Computed values

Q: What does r²SCAN give for Ir6Sn5Bi (P-6)?
A: The density is 13.36 g/cm³, the cohesive energy is 5.23 eV/atom and the states at Fermi level is 0.223 per eV per atom.

Task: estimate the r²SCANh result for CaTaNF4 (C2/c).
Answer: formation energy -3.20 eV/atom

Q: What does HSE give for KIn2O3 (I4/mmm)?
A: The calculated band gap is 2.34 eV.

Q: What does optB86b-vdW give for AgBiTi2O6 (Pmc2_1)?
A: The volume is 11.7 Å³/atom.